DFT results

Task: estimate the MS-PBEl result for a neutral missing Ni atom in tetragonal VNi [#129] (32-atom cell).
Answer: density of states within about 0.4 eV of the Fermi energy 0.906 states/eV per atom

Task: estimate the AM05 result for a Bi dopant on an Ir site in cubic NbIr3 [#221] (1 in 24).
Answer: density of states within about 0.4 eV of the Fermi energy 0.441 states/eV per atom

Q: What does r²SCAN+SOC give for neutral H at an interstitial site in cubic Nb3Pd [#223] (32-atom cell)?
A: The density of states within about 0.4 eV of the Fermi energy is 1.019 states/eV per atom.

Task: estimate the HSE06 result for tetragonal Y2CuAl7 [#99].
Answer: density of states within about 0.4 eV of the Fermi energy 0.318 states/eV per atom

Task: estimate the HSE12s result for a Pd dopant on a Ru site (site 1 of 2) in tetragonal Ru2CoNiAl4 [#123] (1 in 8).
Answer: density of states within about 0.4 eV of the Fermi energy 0.156 states/eV per atom

Q: What does vdW-DF2 give for Hf2Ta4NbC7 [I4mm]?
A: The density of states within about 0.4 eV of the Fermi energy is 0.321 states/eV per atom.

Task: estimate the LDA result for a substitutional Sb atom in cubic Ni [#225] (1 in 27).
Answer: density of states within about 0.4 eV of the Fermi energy 1.503 states/eV per atom, spin polarization ratio near the Fermi energy -50.46 % and largest atomic spin magnetic moment 0.622 μB

Task: estimate the HSE06 result for rhombohedral Ti4V3C3N4 [#160].
Answer: density of states within about 0.4 eV of the Fermi energy 0.339 states/eV per atom

Q: What does PBEsol give for orthorhombic HfTa3Si2 [#42]?
A: The density of states within about 0.4 eV of the Fermi energy is 0.555 states/eV per atom.

Q: What does r2SCAN give for a Cu dopant on a Ta site in cubic Ta3Sn [#223] (1 in 24)?
A: The density of states within about 0.4 eV of the Fermi energy is 0.769 states/eV per atom.

Q: What does rev-vdW-DF2 give for an In dopant on an Al site in orthorhombic Ni4AlGe [#26] (1 in 4)?
A: The density of states within about 0.4 eV of the Fermi energy is 0.540 states/eV per atom.

Q: What does r2SCAN give for a Hf dopant on an Y site in rhombohedral Y2Ru3Co [#166] (12.5% Hf)?
A: The density of states within about 0.4 eV of the Fermi energy is 0.862 states/eV per atom, the spin polarization ratio near the Fermi energy is -16.66 %, the cell spin magnetic moment is 3.66 μB and the largest atomic spin magnetic moment is 1.555 μB.

Q: What does r2SCAN give for rhombohedral Mg2Ni3B [#166]?
A: The density of states within about 0.4 eV of the Fermi energy is 0.445 states/eV per atom.

Q: What does AM05 give for neutral Li at an interstitial site in monoclinic ordered Mg0.5Hg0.5SnTe2 [#10] (32-atom cell)?
A: The density of states within about 0.4 eV of the Fermi energy is 0.301 states/eV per atom.

Q: What does HSE06 give for Bi substituting for Nb (site 1 of 3) in Nb3V2CN4 [P3m1] (1 in 12) (remark: doubtful: the cell may not be fully relaxed)?
A: The density of states within about 0.4 eV of the Fermi energy is 0.258 states/eV per atom.

Q: What does LDA give for monoclinic ordered YNiAl0.5Ga1.5 [#8]?
A: The density of states within about 0.4 eV of the Fermi energy is 0.446 states/eV per atom.